Crystal & System & Method & Bader charge of the reacting Ru atom at the transition state [e] & Bader charge of the reacting Si atom at the transition state [e] & Bader charge of the reacting C atom at the transition state [e] & Bader charge of the reacting N atom at the transition state [e] \\
\hline
Ru(0001) (clean surface) & reaction C7H18NSi* → CH2* + C6H16NSi* at a full inhibitor layer of (diethylamino)trimethylsilane (bound by SiMe3(NEt2) → SiC7H18N* + ½ H2; 1.9 per nm²), 1.57 nm² supercell & r2SCAN+rVV10 & 0.10 & 2.66 & -0.90 & -1.40 \\